| compound | symmetry | functional | share of the conduction edge's spins on one axis in HSE06 [%] | spin splitting at the conduction edge in HSE06 [meV] | band gap with spin-orbit coupling in HSE06 [eV] | share of the valence edge's spins on one axis in HSE06 [%] | spin splitting at the valence edge in HSE06 [meV] | linear coefficient of the valence edge's spin splitting in HSE06 [eV Å] |
|---|---|---|---|---|---|---|---|---|
| RbPSe3 | P3_121, trigonal | HSE06 with spin-orbit coupling | 100 | 0.000 | 1.90 | 100 | 16 | 0.06 |